Calculated properties

[RPBE ΔSCF on r²SCAN+rVV10 geometries] p(2×1)-O/Mo(110) (0.5 ML, threefold hollow), C atom (bonded to H, N and 2 C; one of 2 alike) of intact adsorbed SiH3(NiPr2), coverage 0.89 per nm² (remark: not checked against measurements; at best metastable, as a reacted form is lower; the hole is probably overscreened in this small cell): core-level C 1s binding-energy shift (relative to C bonded to H, N and 2 C in gaseous SiH3(NiPr2), after adding the adsorbate-free surface's work function) = -0.14 eV
[optB88-vdW//r²SCAN+rVV10] wz-CoO(0001) with 5.7 bridging OH nm⁻², as a model of the native oxide on cobalt, bis(ethylcyclopentadienyl)ruthenium adsorbed on a full inhibitor layer of butanethiol (bound by BuSH + OH* → C4H9S* + H2O; 5.7 per nm²), 1.40 nm² cell (remark: not checked against measurements; this method nearly closes the oxide's gap): energy of molecular adsorption, with negative values meaning bound = -0.69 eV
[rev-vdW-DF2] Ir(acac)(CO)2 adsorbed on Al/Ir-terminated IrAl(110), acac: acetylacetonate: maximum Ir-C bond length within the adsorbate = 2.06 Å
[DFT (r2SCAN)] a Si dangling bond (backed by three Si) near the interface of Al2O3 on Si(001), 0.5 Å into the Si from interface 2, the lower (001) face of Si against Al2O3, total charge +1, reaction: Si-H + H in a bond of the channel → bare Si + H2 (remark: one path at one site in one model; the same calculation in HSE06 missed its lab check): energy of the initial state with respect to a lone neutral dangling bond, a free H2 molecule and a hole at the Si VBM = -0.13 eV, transition-state energy relative to the isolated neutral dangling bond, gas-phase H2 and a hole at the Si valence-band maximum = 0.70 eV, product-state energy referenced to the neutral dangling bond alone, gaseous H2 and a hole at the valence band edge of Si = 0.18 eV
[transition-state theory on r²SCAN+rVV10] clean TiN(100) surface, dicarbonyl(methylcyclopentadienyl)(nitrosyl)molybdenum adsorbed on a full inhibitor layer of bis(dimethylamino)dimethylsilane (bound by SiMe2(NMe2)2 → SiC4H12N* + C2H6N*; 1.1 per nm²), 1.78 nm² cell (remark: not checked against measurements; it binds more strongly between the inhibitors; with estimated vibrations): activation energy for molecular desorption from the Arrhenius equation at 250 °C = 1.47 eV, log₁₀ of the Arrhenius prefactor for desorption of the intact molecule, in s⁻¹, at 250 °C = 20.3, lg(k_des/s⁻¹), molecular desorption, T = 150 °C = 2.8, lg(k_des/s⁻¹), molecular desorption, T = 250 °C = 6.1, lg(k_des/s⁻¹), molecular desorption, T = 350 °C = 8.4
[PBEsol on HSE06 geometries] beta-carborundum, complex formed by the carbon vacancy and the silicon vacancy (V_C–V_Si), 3C polytype, charge -1, spin 1/2, about Cs symmetry: total spin population on the C atoms = 1.02 electrons, total spin population on the Si atoms = -0.02 electrons
[r²SCAN ΔSCF on r²SCAN+rVV10 geometries] a-SiO2 (4.1 OH/nm²), Mg atom (bonded to 4 O of the surface) of the adsorbed product of the step O-H* + O-Mg(C5H5)* → (O)2Mg* + CpH (earlier: MgCp2 binds at O-H and loses Cp as CpH), coverage 0.69 per nm² (remark: not checked against measurements; one small patch, and a learned potential made the glass; the surface is metastable, as it has a lower form; the product may have lower forms): core-level Mg 2p3/2 binding-energy shift (relative to Mg bonded to 10 C in gaseous MgCp2) = 1.27 eV, initial-state part of the Mg 2p3/2 shift (relative to Mg bonded to 10 C in gaseous MgCp2) = 1.20 eV, final-state (screening) part of the Mg 2p3/2 shift (relative to Mg bonded to 10 C in gaseous MgCp2) = 0.07 eV
[scalar-relativistic PBE0] an isolated pair of neutral S and Ag atoms, lowest electronic state found, head-on collision, by centre-of-mass energy (remark: not checked against measurements): closest-approach distance at 1000 eV = 0.556 Å, closest-approach distance at 3000 eV = 0.3794 Å
[ωB97M-V/SMD//B3LYP-D4] HF2⁻-mediated Si–N bond scission in the SiCN model cluster Si(OH)3-N(CH3)2 in water, 3 further explicit waters, etchant at 1 mol/L, associative path (remark: this method missed its lab check; ωB97M-V's Si-N barriers are far below those from measured etch rates): in vacuo electronic energy contribution to the free energy of activation at 25 °C = 29.3 kJ mol⁻¹, implicit solvation contribution to the free energy barrier at 25 °C = -13.4 kJ mol⁻¹, ΔZPE term of the free-energy barrier ΔG‡ at 25 °C = 4.1 kJ mol⁻¹, thermal enthalpy term ΔH‡_therm of the Gibbs energy of activation at 25 °C = -2.2 kJ mol⁻¹, −TΔS‡ at 25 °C = 5.3 kJ mol⁻¹
[RPBE + defect scattering theory] vanadium trialuminide (#139), off-center substitutional Cl at the Al site, the 4d Al site, D022 structure (remark: not checked against measurements; only the initial slope, as a whole at.% may add far less; it's magnetic in only some functionals): Tr(Δρ_0)/(3c) (c → 0) = 307 μΩ cm per at.%
[r²SCAN + Landauer transport] the bcc Mo(110) / 7 atomic planes of bcc Ta(110) / bcc Mo(110) junction, listed from the bottom up, strained by up to 3.1%, close-packed rows parallel (remark: this method missed its lab check on sharp joins of pure metals; an idealized interface): RA product = 0.791 fΩ m², mean reflection coefficient for electrons = 47.1 %, G/A (Landauer) = 0.5957 ×10¹⁵ S/m²
[r²SCAN+rVV10//rev-vdW-DF2] dissociation of SiH3Cl* into SiH3* and Cl* on the Si-terminated TiSi(210) surface (lattice parameters b < c < a) (remark: the same calculation in rev-vdW-DF2 missed its lab check): reaction barrier measured from the adsorbed reactant = 0.06 eV, transition-state energy relative to the gas-phase reactant = -1.41 eV
[RPBE//rev-vdW-DF2] SiCl2I2 adsorbed on Si-terminated ZrSi2(021) (axes c < a < b) (remark: the same calculation in rev-vdW-DF2 missed its lab check): adsorption energy (negative values indicate binding) = 0.49 eV, E_f (vs. HCl(g), SiH4(g), HI(g), H2(g)) = -2.01 eV
[LAK on r²SCAN geometries] amorphous In-Ga oxide (In:Ga = 2:1), O atom (bonded to 3 In and 1 Ga; 3.43 Å from the defect) at interstitial H (charge +1; as a hydroxyl; nearest metals Ga at 2.5 Å, Ga at 2.6 Å, Ga at 2.6 Å, In at 2.8 Å and In at 2.9 Å) (remark: such values missed their lab check; a learned potential made the glass): ¹⁷O quadrupole coupling constant (C_Q) = 1.31 MHz
[hybrid DFT (HSE06)] O vacancy near the amorphous Al2O3/amorphous InGaZnO4 interface, 0.4 Å into the amorphous Al2O3 from interface 2, at a site bonded to 2 Al + 2 In (remark: one site in one model; one charge is only metastable; includes a wider rearrangement of the stack; not converged with the cell's size; an unsure charge correction; a lower structure may be missing; this method missed its lab check): (+2/0) charge transition level above the VBM of amorphous Al2O3 = 3.14 eV, trap level (+2/0) below E_C of a-Al2O3 = 2.30 eV
[DFT (r2SCAN)] Ga2O3 in the amorphous state, O atom (neighbours Ga at 1.82 Å (which has 4 O), Ga at 1.83 Å (4 O); H at 2.03 Å; 2.03 Å from the defect) with the most spin in its sphere at interstitial H (charge 0; as H on metal; nearest metals Ga at 1.8 Å, Ga at 2.2 Å, Ga at 2.6 Å, Ga at 2.8 Å and Ga at 3.4 Å) (remark: a learned potential made the glass; this form is never the stable one in HSE06): oxygen-17 isotropic hyperfine coupling (HFC) = -47.0 MHz, principal ¹⁷O hyperfine coupling constant of smallest magnitude = 15.0 MHz, principal value of A(¹⁷O) with the second-largest magnitude = 17.0 MHz, oxygen-17 principal hyperfine parameter A of largest magnitude = -172 MHz
[DFT (r2SCAN)] amorphous InGaZnO4 quenched at 270 K/ps, O atom (bonded to 2 In and 1 Ga; 2.98 Å from the defect) at an O vacancy holding two H (charge 0; as two H on metals; the missing O was bonded to 2 In, 1 Ga and 1 Zn; nearest metals Ga at 1.8 Å, In at 2.2 Å, In at 2.3 Å, Zn at 2.3 Å and In at 3.6 Å) (remark: not checked against measurements; a learned potential made the glass; with the core hole its sign may differ): initial-state O 1s binding energy relative to the average for oxygen in the defect-free film = -0.35 eV, change in the atom's initial-state O 1s binding energy on introducing the defect = -0.28 eV
[HSE06-D3(BJ)//r²SCAN+rVV10] In2O3(111) (bixbyite, Ia-3, fluorinated surface, 3.4 F/nm²), reaction In* + 3 F* + Zn(C2H5)2(g) → In vacancy + InF2(C2H5)(g) + ZnF(C2H5)(g) at a top In atom (originally bonded to 3 O and 3 F), 1.78 nm² cell (remark: r2SCAN+rVV10 missed its lab check on which materials etch): ΔE_rxn per atom removed (overall reaction) = 5.29 eV
[B2GP-PLYP-D3(BJ)//ωB97X-D3(BJ)] gas-phase dissociative ionization e⁻ + WO2(OMe)2 → WO2(OMe) + OCH3⁺ (rearranged) + 2 e⁻ (remark: not checked against measurements): thermochemical threshold at 0 K = 11.91 eV
[CCSD(T)//PBE0-D3(BJ)] gas-phase reaction WCl5 + H2O → WCl4(OH) + HCl (remark: not checked against measurements; spin-orbit coupling is treated only roughly; the barrier from the reactants' complex may be much higher): enthalpy of activation at 298 K (one step, relative to separated reactants) = 11.9 kJ mol⁻¹
[rev-vdW-DF2//r²SCAN+rVV10] bare Cu(111) surface, reaction IiPr → C9H15N2* + H* (by C-H scission; IiPr = 1,3-diisopropylimidazol-2-ylidene), 1.48 nm² cell (remark: r2SCAN+rVV10 missed its lab check on barriers): activation energy from the adsorbed state = 1.45 eV, E_TS − E(separated reactants) = -0.49 eV
[r²SCAN+rVV10 + transition-state theory with a kT/h prefactor] missing oxygen atom near the interface of o-Hf0.5Zr0.5O2(100) on a-SiO2, 1.8 Å into the amorphous SiO2 from interface 1, total charge 0, reaction: Si-Si + H2O → Si-OH + H-Si (remark: one path at one site in one model; the bonds that change differ from those named; not checked against measurements): log10(k_f/s⁻¹) with zero-point energy correction at 125 °C = -12.6, log10(k_f/s⁻¹) with zero-point energy correction at 400 °C = -2.0, log10 k_r (s⁻¹, ZPE-corrected, T = 125 °C) = -8.8, log10 k_r (s⁻¹, ZPE-corrected, T = 400 °C) = 0.3
[LAK + Boltzmann transport with a constant mean free path] tungsten digermanide (#62), r2SCAN structure, axes b < a < c (remark: the same calculation in r2SCAN missed its lab check; a component's sign depends on the scattering that is assumed): low-field ordinary Hall constant at 295 K for a field applied along the a direction (positive if hole-like) = 27.8 ×10⁻¹⁰ m³/C, weak-field ordinary Hall coefficient at 295 K with the magnetic field along the b axis = -45.1 ×10⁻¹⁰ m³/C, low-field ordinary R_H (295 K, H ∥ c) = -9.57 ×10⁻¹⁰ m³/C, orientation-averaged normal Hall coefficient at 295 K (low field, negative for n-type conduction) = -8.95 ×10⁻¹⁰ m³/C
[hybrid DFT (HSE06)] Ga-doped wurtzite Al0.75Sc0.25N with Ga on 25% of cation sites, stress-free, one quasi-random Al24Sc12Ga12N48 cell: static dielectric constant perpendicular to c at fixed strain = 9.29, ε_zz (static, z ∥ c) at constant strain = 11.81
[r²SCAN+rVV10] hydroxylated rutile SnO2(110), with 4.7 terminal OH and 4.7 bridging OH per nm², after adsorbing 1.6 HCl per nm², 1.29 nm² cell (remark: sensitive to the slab's thickness): avg. Bader partial charge, added H on 1 O = 0.66 e, d_H-O (avg.), added H bound to 1 O = 1.050 Å
[r²SCAN+rVV10] Pt(111) with 0.9 F per nm² on its terrace, etch step *PtF5 + *F → PtF6(g) (the Pt is an adatom, and takes F from the terrace), 1.07 nm² cell (remark: not checked against measurements; a higher saddle may lie on the way; a lower path may exist; its electronic state is in doubt; other bonds change too; the open-shell product is less sure): highest overall barrier between any state and a later state, with the desorption step counted = 4.03 eV
[PBE0-D3(BJ)/SMD//B3LYP-D4] Si nitride Si-N scission by H2SO4 (SiF3-NHSiH3 cluster, aqueous phase), 3 further explicit waters, etchant at 1 mol/L, its parts already together, associative path (remark: this method missed its lab check; the change with temperature is unreliable; rough, as its top isn't a saddle; ωB97M-V's Si-N barriers are far below those from measured etch rates): log10(k_Eyring/s⁻¹) per bond at 80 °C with 1 mol/L pre-associated etchant = 4.8, log10(k_Eyring/s⁻¹) per bond at 160 °C with 1 mol/L pre-associated etchant = 4.5
[transition-state theory on r²SCAN-D4//PBE0-D3(BJ) with Lindemann falloff] the gas-phase reaction CH3NHCH2CH2N(CH3)CH3 → CH3NHCHCH2 + HN(CH3)2 (remark: the same calculation in ωB97M-V missed its lab check on main-group rates): log10 of the first-order rate constant in s⁻¹ at 300 °C under 100 Pa of N2 = -10.0
[r²SCAN+rVV10] Mg adatom on suspended graphene with a double vacancy in which 4 of the edge carbons are substituted by N, where it lands, in a periodic sheet of 70 atoms: work function of the atom-bearing side = 4.08 eV
[rev-vdW-DF2//r²SCAN+rVV10] stepped silicon (001)-(2×1) surface, nonrebonded SB edge structure, all other surface sites capped by H, reaction SiH2Cl* + H* → SiH2* + HCl(g) (elimination from an adsorbed fragment; the group's Cl leaves with the other site's H) at two neighbouring atoms of a step's edge (Si-SiH2Cl and Si-H), 4.73 nm² cell (remark: not checked against measurements; a lower path may exist; the path's product lies well above the lowest): reverse activation energy from the adsorbed products = 0.04 eV, energetic span δE, max(E_j − E_i) with state j after state i, desorption included = 3.01 eV
[RPBE] one Ru adatom on the Ta(110) surface biaxially compressed by 3% (remark: the same calculation in r2SCAN+rVV10 missed its lab check on metal adatoms): adatom binding energy relative to the free atom (negative = bound) = -6.383 eV
[hybrid DFT (HSE06)] cubic diamond (carbon), H_i diffusion, path: the lowest for long-range travel, charge +1: E_mig = 0.10 eV